Calculated properties

Q: What does DFT (r2SCAN) give for Ti2B (space group R-3m)?
A: The ρ_calc is 4.14 g/cm^3, the atomisation energy per atom is 5.50 eV atom⁻¹ and the N(E_F) is 0.84 per eV per atom.

Q: What does DFT (r2SCAN) give for La3RhIr (space group C2/m)?
A: The ρ_calc is 7.88 g/cm^3, the decomposition energy (negative if stable) is 21 meV atom⁻¹, the atomisation energy per atom is 5.59 eV atom⁻¹ and the N(E_F) is 0.62 per eV per atom.

Task: estimate the DFT (r2SCAN) result for La2SiO5 (space group P21/c).
Answer: ρ_calc 5.46 g/cm^3, decomposition energy (negative if stable) -35 meV atom⁻¹ and atomisation energy per atom 6.95 eV atom⁻¹

Task: estimate the DFT (PBEsol) result for ZrAl2Ge (space group I4/mmm).
Answer: ρ_calc 5.31 g/cm^3, decomposition energy (negative if stable) 13 meV atom⁻¹ and N(E_F) 0.42 per eV per atom